Simulation summary

Formula  System  Theory  Remark  Mean energy of the second-lowest majority-spin tantalum d level in the conduction band above the valence band maximum [eV]  Bottom of the second-lowest majority-spin tantalum d level in the conduction band above the valence band edge [eV]  top of the next-to-lowest majority-spin-channel Ta d band inside the conduction band, referenced to the VBM [eV]  Fractional occupancy of the second-lowest Ta d-derived level in the conduction band, majority spin [%]  Ta weight of the second-lowest majority-spin Ta d level in the CB [%]
β-Ga2O3 (space group C2/m) doped with 1.6×10²¹ cm⁻³ Ta (4.17% substitution on the Ga sublattice)  periodic array of neutral dopants, site beside 6 O, at the undoped r2SCAN lattice, site symmetry m, no spin-orbit coupling  TASK on r2SCAN geometries  not checked against measurements; dopant states pin the Fermi level, so the carrier count is an estimate  5.56  5.46  5.71  0.0  75